First-principles data

Free carriers (electrons) in In(NH3)(NH2)F2 (#14) was studied in r2SCAN + spin-orbit coupling, where its 600 K Seebeck coefficient when doped to 1e+18 carriers per cubic centimeter equals -480 uV/K, its 600 K Seebeck coefficient when doped to 1e+19 carriers per cubic centimeter equals -285 uV/K and its 600 K Seebeck coefficient when doped to 1e+20 carriers per cubic centimeter equals -114 uV/K.

Within r2SCAN + spin-orbit coupling, AgVF6 (#12) (remark: The undoped crystal's own electrons and holes change the coefficient by 10 μV/K or more up to 10¹⁹ per cm³ at 900 K, and the second set's often at heavier doping and lower temperature too. Those values hang on the gap, and on giving electrons and holes the same relaxation time. r2SCAN usually makes a gap too narrow. HSE06 gives these bands a gap of 2.10 eV) is found to have a largest principal value of the undoped σ/τ tensor at 600 K of 0.0011 ×10¹⁸ per Ω m s, a largest principal value of the undoped σ/τ tensor at 900 K of 0.046 ×10¹⁸ per Ω m s, a second-highest principal conductivity over scattering time at 600 K without doping of 0.00081 ×10¹⁸ per Ω m s, a second-highest principal conductivity over scattering time at 900 K without doping of 0.034 ×10¹⁸ per Ω m s, an electrical conductivity divided by relaxation time (undoped, third-best conducting axis, 600 K) of 0.00018 ×10¹⁸ per Ω m s and an electrical conductivity divided by relaxation time (undoped, third-best conducting axis, 900 K) of 0.0099 ×10¹⁸ per Ω m s.

Free carriers (electrons) in Ag2MgTiSe4 (#82) was studied in HSE06 + spin-orbit coupling, where its 900 K Seebeck coefficient when doped to 1e+18 carriers per cubic centimeter equals -744 uV/K, its 900 K Seebeck coefficient when doped to 1e+19 carriers per cubic centimeter equals -546 uV/K, its 900 K Seebeck coefficient when doped to 1e+20 carriers per cubic centimeter equals -348 uV/K and its 900 K Seebeck coefficient when doped to 1e+21 carriers per cubic centimeter equals -158 uV/K.

La2YScO6 (#14) (evaluated at temperature T = 600 K) was studied in DFT-r2SCAN, where its cubic anharmonicity of the forces at classical thermal amplitudes as a percentage of the harmonic term equals 20, its percent 4-phonon contribution to τ⁻¹ of heat-carrying phonons equals 25 and its tunnelling contribution as a percentage of thermal conductivity equals 39.

YScSi2O7 (#5) was studied in DFT-r2SCAN, where its energy above hull (E_hull) equals 0.0 meV atom⁻¹, its crystal binding energy relative to isolated atoms equals 6.87 eV/atom and its theoretical density equals 3.75 g/cm^3.

Ti3S4 (P63/m) was studied in DFT-r2SCAN, where its free-carrier plasma frequency equals 1.8 eV, its RMS Fermi speed equals 0.30 ×10⁶ m/s, its Allen–Dynes logarithmically averaged phonon energy equals 26 meV, its coupling-weighted RMS phonon energy equals 29 meV, its product λ⟨ω²⟩ of electron-phonon coupling strength and mean-square phonon energy equals 190 meV² and its median phonon energy weighted by α²F(ω)/ω equals 24 meV.

BaAuSn3 (#107) was studied in DFT-r2SCAN (remark: without LO-TO splitting), where its highest optical phonon frequency at Γ equals 161 cm-1.

Within r2SCAN and r2SCAN+rVV10, BeSb2 (#15) is found to have a static relative permittivity of 15.

Within r2SCAN+rVV10, Ge4Se3S (#2) (evaluated at temperature T = 300 K) is found to have a phononic part of the thermal conductivity for heat flow along the crystallographic a axis of 5.0 W/mK, a lattice thermal conductivity κl in the b direction of 4.8 W/mK and a lattice thermal conductivity κl in the c direction of 2.1 W/mK.

Cu2InGaTe4 (#121) was studied in r2SCAN + spin-orbit coupling (remark: The undoped crystal's own electrons and holes change the coefficient by 10 μV/K or more up to 10¹⁸ per cm³ at 300 K, up to 10¹⁹ at 600 K and up to 10²⁰ at 900 K, and the second set's often at heavier doping and lower temperature too. Those values, of which some even have their sign reversed, hang on the gap, and on giving electrons and holes the same relaxation time. r2SCAN usually makes a gap too narrow. HSE06 gives these bands a gap of 0.62 eV), where its σa/τ (undoped, 300 K) equals 0.096 ×10¹⁸ per Ω m s, its σa/τ (undoped, 600 K) equals 1.0 ×10¹⁸ per Ω m s, its σa/τ (undoped, 900 K) equals 3.0 ×10¹⁸ per Ω m s, its σcc/τ at zero doping and T = 300 K equals 0.090 ×10¹⁸ per Ω m s, its σcc/τ at zero doping and T = 600 K equals 0.93 ×10¹⁸ per Ω m s and its σcc/τ at zero doping and T = 900 K equals 2.6 ×10¹⁸ per Ω m s.

Within r2SCAN + spin-orbit coupling, holes in LiH4IO6·H2O (P-1) is found to have a peak thermoelectric power factor per relaxation time at 300 K of 8.4 ×10¹⁰ W/(m K² s), a peak thermoelectric power factor per relaxation time at 600 K of 12 ×10¹⁰ W/(m K² s) and a peak thermoelectric power factor per relaxation time at 900 K of 13 ×10¹⁰ W/(m K² s).

Within DFT-r2SCAN, Na2BaAl4Si4O16 (Iba2) (at 600 K) is found to have a cubic anharmonicity of the forces at classical thermal amplitudes as a percentage of the harmonic term of 20, a percent 4-phonon contribution to τ⁻¹ of heat-carrying phonons of 22 and a tunnelling contribution as a percentage of thermal conductivity of 57.